DFT results

We ran DFT-HSE06 on Y_ad on free-standing ML InSe (remark: the same atoms are lower as another defect; a charge is only barely stable; such values missed their lab check) and found that its E(0/1−) - E_VBM is 2.12 eV, its E_CBM - E(0/1−) is 0.15 eV and its ε(0/-1) vs. vacuum is -4.31 eV.
We ran r2SCAN+rVV10 on r2SCAN geometries on the recoil ejection of H from the surface of initially bare Si(100), with buckled dimers (p(2×2)), then modified (added HCl: 3.4 per nm²) (kick along the outward normal to the H atom, which has 1 H-Si bond to the surface and lies 0.52 Å below the highest atom, 1.18 nm² cell at 0 K) (remark: the same calculation in r2SCAN missed its lab check on differences between elements' cohesive energies) and found that its single-point removal energy of neutral H with no geometry optimization is 3.53 eV.
We ran HISS on the H interstitial complexed with substitutional N on the O site in wurtzite zinc(II) oxide (P63mc) (N↑ − N↓ equivalent to 1 μB at q = +1 and 0 μB at q = 0, higher-lying local minimum at q = 0) (remark: this method missed its lab check) and found that its E(1+/0) - E_VBM is 0.99 eV and its E_CBM - E(1+/0) is 2.47 eV.
When hydrogen loss from adsorbed H2O2 (H2O2* → OOH* + H*) on the Rh(111) slab carrying 1.9 preadsorbed C5H4Me groups per nm² (simulation cell of 1.57 nm² in the surface plane) is calculated with RPBE//rev-vdW-DF2 (remark: not checked against measurements; an adsorbed state may be short-lived), the reaction energy relative to isolated adsorbed species, without coadsorbate interactions is -0.09 eV.
We ran PBEsol on rescaled r2SCAN geometries on I at a vacancy trap on the Si sublattice of cubic trinickel silicide (Ni3Si) (Pm-3m) (remark: not checked against measurements; the lowest interstitial has a host atom off its site, which may take a high barrier to reach; the whole cell distorts with the interstitial, so it may depend much on the cell's size; the small cell strains the interstitial, raising its energy) and found that its log₁₀(N_vac/N_host) for a trapped I fraction of 0.5 at T = 100 °C is -96.8, its log₁₀(N_vac/N_host) for a trapped I fraction of 0.5 at T = 400 °C is -53.0 and its log₁₀(N_vac/N_host) for a trapped I fraction of 0.5 at T = 800 °C is -32.7.
When Cu diffusion along the Σ7 (21-30)[0001] symmetric tilt grain boundary in hcp Ru is calculated with DFT-PBEsol (remark: the same calculation in r2SCAN missed its lab check), the migration barrier of the Cu_Ru–V_Ru complex in the [4-510] direction is 2.74 eV and the E_m of the Cu interstitial/interstitialcy along [0001] is 1.46 eV.
When the reaction Si3H8* → SiH3SiH2* + SiH3* on Si-terminated CoSi2(111) precovered with 1.8 PF3 per nm² (simulation cell of 1.12 nm² in the surface plane) is calculated with rev-vdW-DF2 (remark: this method missed its lab check on clean surfaces' barriers), the forward activation barrier from the adsorbed reactant is 0.83 eV, the apparent activation energy relative to the gas-phase reactant is 0.22 eV and the ΔE_a,app (covered − clean), with gas-phase reference states is -0.02 eV.
When substitutional N on the O site in zircon (ZrSiO4) (charge +2, spin 1/2, about C1 symmetry, nucleus: Si with 4 O at 1.60 to 1.78 Å, 2.58 Å from the atom with the most spin) is calculated with PBEsol on HSE06 geometries (remark: a lower, rearranged state exists), the ∫(ρ↑ − ρ↓) dV over the atom's Voronoi cell is 0.012 electrons.
We ran rev-vdW-DF2//r2SCAN+rVV10 on the etch step *Al + *OH + HF(g) + NH3(g) → *Al-F + H2O(g) + NH3(g) (HF turning OH into H2O, with NH3 as the proton's relay) on alpha-Al2O3(1-102) bearing 4.1 terminal OH/nm² and 4.1 bridging OH/nm² (periodic slab with a lateral area of 1.22 nm²) (remark: not checked against measurements; a barrierless path may exist; a higher saddle may lie on the way; the saddle covers only a later part of the step) and found that its reaction barrier relative to the initial structure of the pathway is 0.50 eV and its transition-state energy relative to the separated reactants is -2.29 eV.
We ran LAK on r2SCAN geometries on an O atom (bonded to 2 In and 1 Ga; 2.92 Å from the defect) at an O vacancy (charge +2; the missing O was bonded to 1 In and 2 Ga; nearest metals Ga at 2.1 Å, Ga at 2.4 Å, Ga at 2.8 Å, In at 3.2 Å and Ga at 3.4 Å) in amorphous In-Ga oxide (In:Ga = 1:2) (remark: such values missed their lab check; a learned potential made the glass; includes a lasting rearrangement of the glass) and found that its ¹⁷O quadrupolar coupling constant C_Q is 4.82 MHz.
When adsorbed atomic H on Al/Ni-terminated, (110)-oriented NiAl predosed with O to a coverage of 6.4 × 10¹⁴ atoms/cm² (simulation cell of 0.94 nm² in the surface plane) is calculated with r2SCAN+rVV10//rev-vdW-DF2 (remark: the same calculation in rev-vdW-DF2 missed its lab check on clean surfaces; the search may have missed a lower arrangement of the layer), the formation energy relative to H2(g) is -0.49 eV and the ΔΔE_ads vs. clean surface (positive = weaker binding) is -0.04 eV.
When an O atom (bonded to 1 In, 1 Ga and 1 Zn; 3.72 Å from the defect) at interstitial H (charge -1; as H on metal; nearest metals Ga at 1.7 Å, In at 2.1 Å, Zn at 3.5 Å, Ga at 3.6 Å and Ga at 3.8 Å) in a-InGaZnO (In:Ga:Zn = 1:2:1) is calculated with LAK on r2SCAN geometries (remark: such values missed their lab check; a learned potential made the glass; usually not the lowest form at this charge; includes a lasting rearrangement of the glass), the ¹⁷O quadrupolar coupling constant C_Q is 3.52 MHz.
When the band of the torsion of OH bonded to Ga (mixed with the skeletal bend at Si bonded to four O; Ga-O stretch of O bonded to Ga and Si; 2 modes per cell) at the reacting site after the step O-H* + Si(OEt)4 → O-Si(OEt)3* + EtOH on amorphous InGaZnO4 with 6.9 OH per nm² (1.2 nm² cell) is calculated with r2SCAN+rVV10 (remark: such values missed their lab check in r2SCAN+rVV10; one small patch, and a learned potential made the glass; the product may have lower forms), the mean harmonic wavenumber weighted by IR intensity is 574 cm^-1 and the ν̃_harm with H replaced by ²H is 507 cm^-1.
When a La vacancy complexed with substitutional N on the O site in A-type lanthana (charge +2, at a 4-fold site of O, C1 symmetry, atom: the defect's N, with 2 O and 1 La as neighbours) is calculated with DFT-r2SCAN, the largest wavenumber from the one-atom partial Hessian (rest of the lattice frozen) is 1035 cm^-1, the ν̃_E (intermediate-stiffness axis, all other atoms fixed) is 958 cm^-1 and the lowest principal Einstein frequency of the atom with the rest of the lattice held fixed is 179 cm^-1.
We ran DFT-HSE06 on interstitial oxygen in amorphous indium zinc oxide (In:Zn = 2:1) (mean over 3 sites with 4 In around the defect's anion, Fermi level at the conduction band minimum, against ½O2) (remark: a learned potential made the glass; not checked against measurements, and a related check on crystals missed) and found that its formation energy of the defect in the -2 charge state is -0.56 eV.
When a surface Cu atom (bonded to H and 8 Cu, and to Si of the adsorbate; 0.1 Å above the adsorbate-free surface's top heavy atom; one of 4 alike) beside reacted Si2H6 (split into 2 × SiH3 (on Cu)) on bare Cu(100) (coverage 0.99 per nm²) is calculated with PBEsol ΔSCF on r2SCAN+rVV10 geometries (remark: its lab check passed, but had no case like this; other products may be lower), the BE(Cu 2p3/2) relative to the Fermi edge with single-line experimental calibration is 933.04 eV and the Cu 2p3/2 relative binding energy (substrate line set to zero) is 0.23 eV.
We ran rev-vdW-DF2 on an ordered monolayer of the amine C4H11N (R-NH2 → RNH2*, R = butyl) on clean (001) surface of tetragonal, β-Mo2N-structured W2N (areal density 3.64 nm⁻², 2-molecule supercell) (remark: not checked against measurements) and found that its bare-substrate work function is 4.23 eV.
When the P interstitial in tetragonal molybdenum disilicide (MoSi2) (I4/mmm) (alternative low-energy site, P coordinated by 4 Si and 3 Mo, 0.73 Å from the nearest ideal Si position, with host Si displaced off-lattice) is calculated with DFT-r2SCAN (remark: rough, from a coarse k-mesh), the defect relaxation volume is 18.8 Å^3.
We ran r2SCAN+rVV10 on the reaction S-S + NH3 → S-NH2 + H-S of one molecule with one S-S bond in glassy GeS2 (at one 2.06 Å bond picked as typical, with the attacked S bonded to 2 S, and the leaving S to 1 S and 1 Ge at an angle of 96° to the bond, in the product) (remark: a learned potential made the glass) and found that its q_Bader(attacked S) is 0.42 e, its AIM charge on the departing sulfur atom is -0.30 e, its Bader charge on the N atom of the molecule is -1.23 e and its partial charge (Bader) on the transferred H is 0.02 e.
When an Ag atom dissolved interstitially in amorphous Ga2O3 (ensemble mean over amorphous models, lowest-energy site in each) is calculated with DD-PBE0 on r2SCAN geometries (remark: not checked against measurements; a learned potential made the glass), the E(2+/1+) - E_VBM is 1.52 eV.
We ran harmonic transition-state theory on rev-vdW-DF2 on the reaction SiH3CH3* → CH3* + SiH3* on Ni-terminated δ-Ni2Si(100) (axes b < a < c) precovered with 13.4 Si per nm² (simulation cell of 1.05 nm² in the surface plane) (remark: this method missed its lab check on clean surfaces' barriers; the surface itself rearranges) and found that its log10 of the rate constant of the forward reaction in s⁻¹ at 200 °C is -4.2, its log10 of the rate constant of the forward reaction in s⁻¹ at 300 °C is -1.5, its log10 of the rate constant of the forward reaction in s⁻¹ at 400 °C is 0.5, its log10 of the reverse rate coefficient in s⁻¹ per surface site at 300 °C, for unit coverages of the reacting species is -12.0 and its log10 of the probability of reaction per surface impingement from the gas at 300 °C is -13.1.
We ran LAK on r2SCAN geometries on an In atom (bonded to 5 O and 1 H; to 6 O without the defect; 2.37 Å from the defect) at an O vacancy with one H 2.5 Å away (charge -1; as H on metal; the missing O was bonded to 1 In and 3 Zn; the metals nearest to the vacant site are In at 1.6 Å, Zn at 1.8 Å, Zn at 1.8 Å, Zn at 2.1 Å and In at 3.4 Å) in a-InZnO (In:Zn = 1:2) (remark: such values missed their lab check, which had only other elements; a learned potential made the glass; it may ionize in a larger cell; metals trap two of the electrons, and in HSE06 such forms are almost never as stable as charge +1) and found that its C_Q(¹¹⁵In) is 276 MHz.
When Ca-substituted polar orthorhombic Hf0.75Zr0.25O2 with Ca on 3.12% of cation sites and 1.56% of the O sites vacant to compensate it (unstressed, a single quasi-random Hf23Zr8CaO63 supercell, uniform P reversal in which polar and spacer layers trade places) is calculated with HSE06 on r2SCAN+rVV10 geometries (remark: not checked against measurements; may be too low, as this method's own top may lie elsewhere; another path to the same state is lower), the barrier height for polarization switching is 56.5 meV per formula unit.
We ran TASK on r2SCAN geometries on phosphorus-doped R3m InGaZnO4 with a dopant concentration of 1.4×10²¹ cm⁻³ (11.1% of the zinc sites) (periodically doped crystal, Ga and Zn segregated by layer, neutral dopants in a C_s configuration, cell held at the pristine r2SCAN size and shape, no spin-orbit interaction) (remark: not checked against measurements; the host is distorted throughout the cell; another form is close in energy, and other methods may prefer it) and found that its v_doped/v_undoped (band velocity at the Fermi surface, supercell folding corrected) is 0.92, its band-unfolding weight on the Fermi surface is 88 %, its P contribution to the band at the Fermi level is 1.3 % and its fraction of the band on the replaced host atom prior to doping, at the Fermi surface is 0.8 %.